{"formula": "missing O atom near the interface of amorphous SiO₂ with amorphous InGaZnO₄, atomistic model 2", "case": "0.5 Å into the amorphous InGaZnO4 from interface 1", "xc": "HISS", "remark": "one site in one model; shallow levels aren't counted; includes a wider rearrangement of the stack; a lower structure may be missing", "preferred charge state for a Fermi level at the valence band top of amorphous InGaZnO₄ [e]": 2, "most stable charge state when E_F lies at the CBM of a-InGaZnO₄ [e]": 0.00}